First-principles data

formula, case, functional, remark, result
"amorphous multicomponent oxide with In, Ga and Zn cations in a mole ratio of 10:1:1", "O atom (bonded to 2 In and 1 Zn; to 3 In and 1 Zn without the defect; 2.72 Å from the defect) at interstitial H (charge -1; as H on metal; nearest metals In at 1.9 Å, In at 2.0 Å, Zn at 2.5 Å, In at 3.0 Å and In at 3.6 Å)", LAK on r2SCAN geometries, such values missed their lab check; a learned potential made the glass; usually not the lowest form at this charge, C_Q (e²qQ/h) of ¹⁷O 2.95 MHz
"amorphous multicomponent oxide with In, Ga and Zn cations in a mole ratio of 2:1:3", "O atom (bonded to 2 In and 2 Zn; 2.60 Å from the defect) at an O vacancy holding one H (charge -1; as H on metal; the missing O was bonded to 1 In and 3 Zn; nearest metals In at 1.6 Å, Zn at 2.0 Å, Zn at 2.0 Å, Zn at 2.2 Å and Zn at 3.1 Å)", r²SCAN, "such values missed their lab check; a learned potential made the glass; it may ionize in a larger cell; metals trap two of the electrons, and in HSE06 such forms are almost never as stable as charge +1", C_Q (e²qQ/h) of ¹⁷O 2.53 MHz; η (EFG) 0.46
amorphous In-Ga oxide (In:Ga = 2:1), "O atom (neighbours Ga at 1.88 Å (which has 5 O), In at 2.07 Å (5 O), In at 2.22 Å (6 O); 3.53 Å from the defect) at an O vacancy (charge +2; the missing O was bonded to 2 In and 1 Ga; nearest metals Ga at 2.6 Å, In at 2.6 Å, In at 2.8 Å, In at 3.2 Å and In at 3.4 Å)", r²SCAN, such values missed their lab check; a learned potential made the glass; includes a lasting rearrangement of the glass, C_Q (e²qQ/h) of ¹⁷O 4.76 MHz; η (EFG) 0.51
"amorphous multicomponent oxide with In, Ga and Zn cations in a mole ratio of 3:1:1", "O atom (bonded to 4 In; 3.19 Å from the defect) at interstitial H (charge -1; as H on metal; nearest metals In at 1.9 Å, In at 1.9 Å, Ga at 3.2 Å, Ga at 3.3 Å and Ga at 3.3 Å)", r²SCAN, such values missed their lab check; a learned potential made the glass; usually not the lowest form at this charge, C_Q (e²qQ/h) of ¹⁷O 3.35 MHz; η (EFG) 0.70
amorphous Ga-Zn-O with Ga:Zn = 1:5, "O atom (bonded to 1 Ga and 3 Zn; 2.43 Å from the defect) at an O vacancy holding one H (charge -1; as H on metal; the missing O was bonded to 1 Ga and 3 Zn; nearest metals Ga at 1.6 Å, Zn at 1.7 Å, Zn at 2.1 Å, Zn at 2.2 Å and Zn at 3.0 Å)", r²SCAN, "such values missed their lab check; a learned potential made the glass; it may ionize in a larger cell; metals trap two of the electrons, and in HSE06 such forms are almost never as stable as charge +1", C_Q (e²qQ/h) of ¹⁷O -3.27 MHz; η (EFG) 0.78
amorphous Ga-Zn-O with Ga:Zn = 5:1, "O atom (bonded to 3 Ga; 2.89 Å from the defect) (the lower in coupling of 2 such) at interstitial H (charge -1; as a hydroxyl; nearest metals Ga at 2.3 Å, Zn at 2.4 Å, Ga at 2.6 Å, Ga at 3.1 Å and Zn at 3.2 Å)", HSE06 on r2SCAN geometries, such values missed their lab check; a learned potential made the glass; metals trap two of the electrons, C_Q (e²qQ/h) of ¹⁷O 5.71 MHz
amorphous In-Ga-O with In:Ga = 1:2, "O atom (bonded to 1 In and 2 Ga; 2.66 Å from the defect) at an O vacancy (charge 0; the missing O was bonded to 3 Ga; nearest metals Ga at 1.5 Å, In at 2.2 Å, Ga at 2.8 Å, Ga at 2.9 Å and Ga at 3.4 Å)", LAK on r2SCAN geometries, such values missed their lab check; a learned potential made the glass, C_Q (e²qQ/h) of ¹⁷O 4.58 MHz
"amorphous multicomponent oxide with In, Ga and Zn cations in a mole ratio of 1:4:1", "O atom (bonded to 3 Ga; 3.66 Å from the defect) at interstitial H (charge +1; as a hydroxyl; nearest metals Ga at 2.4 Å, Zn at 2.5 Å, Ga at 3.1 Å, Ga at 3.2 Å and Ga at 3.3 Å)", HSE06 on r2SCAN geometries, such values missed their lab check; a learned potential made the glass; includes a lasting rearrangement of the glass, C_Q (e²qQ/h) of ¹⁷O 5.78 MHz
amorphous In-Ga-Zn oxide (In:Ga:Zn = 4:1:1), "O atom (bonded to 1 In and 2 Zn; 3.69 Å from the defect) at an O vacancy with one H 3.2 Å away (charge -1; as H on metal; the missing O was bonded to 2 In, 1 Ga and 1 Zn; the metals nearest to the vacant site are Ga at 1.5 Å, In at 1.9 Å, In at 2.1 Å, Ga at 3.7 Å and In at 3.8 Å)", HSE06 on r2SCAN geometries, "such values missed their lab check; a learned potential made the glass; it may ionize in a larger cell; metals trap two of the electrons, and in HSE06 such forms are almost never as stable as charge +1; includes a lasting rearrangement of the glass", C_Q (e²qQ/h) of ¹⁷O 4.92 MHz
amorphous In-Ga-O with In:Ga = 1:1, "O atom (bonded to 2 In and 1 Ga at 1.83 to 2.14 Å), non-defective cell, melt-quench realization 6", HSE06 on r2SCAN geometries, such values missed their lab check; a learned potential made the glass, C_Q (e²qQ/h) of ¹⁷O 4.54 MHz
amorphous In-Zn oxide (In:Zn = 5:1), "O atom (bonded to 3 In and 1 Zn; 2.80 Å from the defect) at an O vacancy holding two H (charge 0; as two H on metals; the missing O was bonded to 3 In; nearest metals In at 2.0 Å, In at 2.3 Å, In at 2.5 Å, Zn at 2.9 Å and In at 3.4 Å)", HSE06 on r2SCAN geometries, such values missed their lab check; a learned potential made the glass, C_Q (e²qQ/h) of ¹⁷O 2.97 MHz
amorphous In-Zn-O with In:Zn = 1:2, "O atom (bonded to 4 Zn; 3.51 Å from the defect) at an O vacancy holding one H (charge +1; as H on metal; the missing O was bonded to 3 Zn; nearest metals Zn at 1.7 Å, Zn at 1.8 Å, Zn at 2.7 Å, Zn at 2.9 Å and Zn at 3.2 Å)", HSE06 on r2SCAN geometries, such values missed their lab check; a learned potential made the glass, C_Q (e²qQ/h) of ¹⁷O 2.39 MHz
amorphous Ga-Zn oxide (Ga:Zn = 2:1), "O atom (bonded to 2 Ga and 1 Zn; 2.78 Å from the defect) at an O vacancy holding two H (charge +2; as one H on metal and a hydroxyl; the missing O was bonded to 2 Ga and 1 Zn; nearest metals Zn at 1.7 Å, Ga at 1.8 Å, Ga at 3.1 Å, Ga at 3.3 Å and Ga at 3.3 Å)", r²SCAN, such values missed their lab check; a learned potential made the glass; includes a lasting rearrangement of the glass, C_Q (e²qQ/h) of ¹⁷O 5.85 MHz; η (EFG) 0.23
"amorphous multicomponent oxide with In, Ga and Zn cations in a mole ratio of 3:2:1", "O atom (bonded to 1 In, 1 Ga and 1 Zn at 1.91 to 2.09 Å), non-defective cell, melt-quench realization 5", r²SCAN, such values missed their lab check; a learned potential made the glass, C_Q (e²qQ/h) of ¹⁷O 3.57 MHz; η (EFG) 0.71
amorphous In-Zn oxide (In:Zn = 2:1), "O atom (bonded to 3 In and 1 Zn at 1.98 to 2.22 Å), defect-free, quenched sample 8", HSE06 on r2SCAN geometries, such values missed their lab check; a learned potential made the glass, C_Q (e²qQ/h) of ¹⁷O -2.09 MHz
amorphous Ga-Zn-O with Ga:Zn = 1:2, "O atom (bonded to 2 Ga and 1 Zn; 3.38 Å from the defect) at an O vacancy holding two H (charge +2; as one H on metal and a hydroxyl; the missing O was bonded to 1 Ga and 3 Zn; nearest metals Zn at 1.7 Å, Zn at 2.0 Å, Zn at 2.9 Å, Ga at 3.0 Å and Zn at 3.1 Å)", LAK on r2SCAN geometries, "such values missed their lab check; a learned potential made the glass; includes a lasting rearrangement of the glass; the sign means little, as η is near 1", C_Q (e²qQ/h) of ¹⁷O 4.36 MHz
"amorphous multicomponent oxide with In, Ga and Zn cations in a mole ratio of 2:1:1", "O atom (bonded to 3 In; 3.98 Å from the defect) at interstitial H (charge +1; as a hydroxyl; nearest metals In at 2.5 Å, In at 2.5 Å, Ga at 2.5 Å, Ga at 2.5 Å and In at 2.9 Å)", HSE06 on r2SCAN geometries, "such values missed their lab check; a learned potential made the glass; the sign means little, as η is near 1", C_Q (e²qQ/h) of ¹⁷O -3.18 MHz
"amorphous multicomponent oxide with In, Ga and Zn cations in a mole ratio of 1:3:2", "O atom (bonded to 1 In, 2 Ga and 1 Zn; 3.83 Å from the defect) at an O vacancy with one H 3.9 Å away (charge -1; as H on metal; the missing O was bonded to 1 Ga and 3 Zn; the metals nearest to the vacant site are Ga at 1.6 Å, Zn at 1.6 Å, Ga at 2.0 Å, Ga at 3.2 Å and Ga at 3.3 Å)", r²SCAN, "such values missed their lab check; a learned potential made the glass; it may ionize in a larger cell; metals trap two of the electrons, and in HSE06 such forms are almost never as stable as charge +1", C_Q (e²qQ/h) of ¹⁷O 3.67 MHz; η (EFG) 0.85
"amorphous multicomponent oxide with In, Ga and Zn cations in a mole ratio of 5:1:6", "O atom (bonded to 1 In and 3 Zn; 3.49 Å from the defect) at interstitial H (charge -1; as a hydroxyl; nearest metals Ga at 2.4 Å, In at 2.5 Å, Ga at 2.5 Å, Zn at 2.6 Å and Zn at 2.6 Å)", r²SCAN, "such values missed their lab check; a learned potential made the glass; it may ionize in a larger cell; metals trap two of the electrons, and in HSE06 such forms are almost never as stable as charge +1; includes a lasting rearrangement of the glass", C_Q (e²qQ/h) of ¹⁷O -4.60 MHz; η (EFG) 0.77
amorphous InGaZnO4 quenched at 3 K/ps, "O atom (bonded to 2 In and 1 Zn; 3.59 Å from the defect) at an O vacancy with one H 2.2 Å away (charge -1; as H on metal; the missing O was bonded to 1 In, 1 Ga and 2 Zn; the metals nearest to the vacant site are Ga at 1.7 Å, Zn at 1.8 Å, Zn at 2.3 Å, In at 2.4 Å and Zn at 2.9 Å)", HSE06 on r2SCAN geometries, "such values missed their lab check; a learned potential made the glass; metals trap two of the electrons, and in HSE06 such forms are almost never as stable as charge +1", C_Q (e²qQ/h) of ¹⁷O 4.22 MHz
amorphous In-Zn-O with In:Zn = 1:1, "O atom (bonded to 4 In; 3.60 Å from the defect) at interstitial H (charge -1; as a hydroxyl; nearest metals In at 2.6 Å, In at 2.7 Å, In at 3.2 Å, In at 3.2 Å and In at 3.4 Å)", r²SCAN, "such values missed their lab check; a learned potential made the glass; it may ionize in a larger cell; metals trap two of the electrons, and in HSE06 such forms are almost never as stable as charge +1", C_Q (e²qQ/h) of ¹⁷O 3.45 MHz; η (EFG) 0.86
amorphous In-Ga-Zn oxide (In:Ga:Zn = 5:1:3), "O atom (bonded to 4 In; 2.71 Å from the defect) at interstitial H (charge -1; as H on metal; nearest metals Zn at 1.7 Å, In at 1.9 Å, In at 2.7 Å, In at 3.3 Å and Ga at 3.3 Å)", HSE06 on r2SCAN geometries, such values missed their lab check; a learned potential made the glass; usually not the lowest form at this charge, C_Q (e²qQ/h) of ¹⁷O 4.02 MHz
"amorphous multicomponent oxide with In, Ga and Zn cations in a mole ratio of 2:3:1", "O atom (bonded to 1 In, 1 Ga and 1 Zn at 1.83 to 2.09 Å), non-defective cell, melt-quench realization 7", r²SCAN, such values missed their lab check; a learned potential made the glass, C_Q (e²qQ/h) of ¹⁷O 5.86 MHz; η (EFG) 0.50
"amorphous multicomponent oxide with In, Ga and Zn cations in a mole ratio of 1:1:2", "O atom (bonded to 1 Ga and 2 Zn; 2.91 Å from the defect) at an O vacancy holding one H (charge +1; as H on metal; the missing O was bonded to 2 Ga and 1 Zn; nearest metals Ga at 1.8 Å, Zn at 2.2 Å, Ga at 2.9 Å, Zn at 3.1 Å and Zn at 3.2 Å)", HSE06 on r2SCAN geometries, "such values missed their lab check; a learned potential made the glass; includes a lasting rearrangement of the glass; the sign means little, as η is near 1", C_Q (e²qQ/h) of ¹⁷O 5.37 MHz
amorphous In-Ga-O with In:Ga = 3:1, "O atom (bonded to 2 In and 1 Ga at 1.90 to 2.19 Å), non-defective cell, melt-quench realization 6", r²SCAN, such values missed their lab check; a learned potential made the glass, C_Q (e²qQ/h) of ¹⁷O 4.88 MHz; η (EFG) 0.47
amorphous In-Zn-O with In:Zn = 1:5, "O atom (bonded to 1 In and 3 Zn at 1.93 to 2.13 Å), non-defective cell, melt-quench realization 5", HSE06 on r2SCAN geometries, such values missed their lab check; a learned potential made the glass, C_Q (e²qQ/h) of ¹⁷O -0.83 MHz
"amorphous multicomponent oxide with In, Ga and Zn cations in a mole ratio of 1:2:1", "O atom (bonded to 1 In, 1 Ga and 1 Zn; 3.72 Å from the defect) at interstitial H (charge +1; as a hydroxyl; nearest metals Ga at 2.4 Å, Ga at 2.5 Å, Zn at 2.9 Å, In at 3.1 Å and Ga at 3.2 Å)", LAK on r2SCAN geometries, such values missed their lab check; a learned potential made the glass, C_Q (e²qQ/h) of ¹⁷O 5.71 MHz
amorphous In-Zn-O with In:Zn = 1:3, "O atom (bonded to 2 In and 2 Zn; 2.59 Å from the defect) at an O vacancy with one H 2.2 Å away (charge -1; as H on metal; the missing O was bonded to 1 In and 3 Zn; the metals nearest to the vacant site are Zn at 1.6 Å, In at 1.9 Å, Zn at 2.1 Å, Zn at 2.2 Å and Zn at 3.2 Å)", HSE06 on r2SCAN geometries, "such values missed their lab check; a learned potential made the glass; the structure isn't a minimum in HSE06; it may ionize in a larger cell; metals trap two of the electrons, and in HSE06 such forms are almost never as stable as charge +1", C_Q (e²qQ/h) of ¹⁷O -2.69 MHz
amorphous Ga-Zn-O with Ga:Zn = 1:1, "O atom (bonded to 1 Ga and 2 Zn; 3.72 Å from the defect) at interstitial H (charge +1; as a hydroxyl; nearest metals Ga at 2.4 Å, Ga at 2.5 Å, Zn at 2.8 Å, Zn at 2.8 Å and Ga at 3.0 Å)", LAK on r2SCAN geometries, such values missed their lab check; a learned potential made the glass, C_Q (e²qQ/h) of ¹⁷O 4.76 MHz
"amorphous multicomponent oxide with In, Ga and Zn cations in a mole ratio of 3:1:2", "O atom (bonded to 1 In and 2 Ga; 3.53 Å from the defect) at interstitial H (charge -1; as a hydroxyl; nearest metals Ga at 2.3 Å, Zn at 2.6 Å, In at 2.7 Å, Ga at 2.8 Å and In at 2.8 Å)", HSE06 on r2SCAN geometries, "such values missed their lab check; a learned potential made the glass; it may ionize in a larger cell; metals trap two of the electrons, and in HSE06 such forms are almost never as stable as charge +1", C_Q (e²qQ/h) of ¹⁷O 5.34 MHz
amorphous In-Ga-O with In:Ga = 1:5, "O atom (bonded to 3 Ga; 3.41 Å from the defect) at an O vacancy (charge +2; the missing O was bonded to 1 In and 2 Ga; nearest metals Ga at 2.1 Å, Ga at 2.4 Å, In at 2.5 Å, Ga at 3.6 Å and Ga at 3.6 Å)", r²SCAN, such values missed their lab check; a learned potential made the glass; includes a lasting rearrangement of the glass, C_Q (e²qQ/h) of ¹⁷O 5.52 MHz; η (EFG) 0.29
"amorphous multicomponent oxide with In, Ga and Zn cations in a mole ratio of 1:3:6", "O atom (bonded to 2 Ga; to 2 Ga and 1 Zn without the defect; 1.68 Å from the defect) at interstitial H (charge -1; as a hydroxyl; nearest metals Zn at 2.4 Å, Zn at 2.4 Å, Ga at 2.6 Å, In at 2.7 Å and Ga at 3.0 Å)", HSE06 on r2SCAN geometries, "such values missed their lab check; a learned potential made the glass; metals trap two of the electrons, and in HSE06 such forms are almost never as stable as charge +1; includes a lasting rearrangement of the glass", C_Q (e²qQ/h) of ¹⁷O -5.06 MHz